Simulation summary

vdW-DF2 predicts that YAu2Si2 in I4/mmm (remark: doubtful: it includes the strain energy of another functional's geometry) has a formation energy of -0.2 eV/atom.
As measured, unstrained NaTaO3 (perovskite) has a band gap of 4.0 eV (approximate value). DFT (PBE) gives cubic perovskite NaTaO₃ (sheared by +3% between the [110] and [001] axes) a calculated band gap of 2.3 eV.
r2SCAN meta-GGA gives orthorhombic BaSrHfTiO₆ in Pmmm ((100) in-plane biaxial strain of -2%) a calculated smallest direct gap of 2.941 eV.
DFT-LDA predicts that Sn3SO6 in Cmcm has an electron effective mass of 0.72 m_e.